Task: estimate the PBEsol result for diffusion of the interstitial N along the Σ3 (111)[1-10] symmetric tilt grain boundary in CsCl-type NiAl (remark: not checked against measurements).
Answer: diffusion barrier along [1-10] 1.04 eV, diffusion barrier along [11-2] 1.04 eV, lowest-direction migration energy relative to bulk 0.53 eV and migration barrier in the easiest direction minus the bulk's, plus the segregation energy -0.63 eV

Task: estimate the RPBE result for the point defect V_Al in monoclinic AuAl (P2_1/m, monoclinic) (β = 92°) (remark: the same calculation in r2SCAN missed its lab check on diffusion in compounds; the path runs obliquely to this direction).
Answer: migration energy across (100) 0.82 eV, total diffusion activation energy, E_form + E_mig, across (100) in the stoichiometric crystal at 300 °C 1.49 eV, migration energy across (001) 0.82 eV and total diffusion activation energy, E_form + E_mig, across (001) in the stoichiometric crystal at 300 °C 1.49 eV

Q: What does RPBE give for diffusion of the interstitial C along the coincidence interface of Al3Sc(111) with Ti-terminated TiN(111) (periodic interface cell with 1:4 surface cells, 0° between the lattices, TiN strain -3.4% × -3.4%) (remark: the same calculation in r2SCAN missed its lab check; an idealized interface)?
A: The diffusion barrier along [10-1] is 1.52 eV, the diffusion barrier along [-12-1] is 1.52 eV, the lowest-direction migration energy relative to bulk is -0.23 eV and the migration barrier in the easiest direction minus the bulk's, plus the segregation energy is -0.84 eV.

Q: What does RPBE give for the Mo adatom on Al8Mo3(100) (C2/m, Al termination) (lowest-energy termination of the ideal cut, indices refer to the β = 101° cell) (remark: the same calculation in r2SCAN missed its lab check on pure metals' adatoms; its lowest form is Mo on Al's site plus Al adatom; uses lower magnetic states in which it wasn't relaxed)?
A: The diffusion barrier Em along [0-10] is 1.68 eV, the sum of formation and migration energies for diffusion along [0-10], stoichiometric composition at 300 °C is 2.68 eV and the Em along [0-10] (from the lowest metastable state on the path) is 1.43 eV.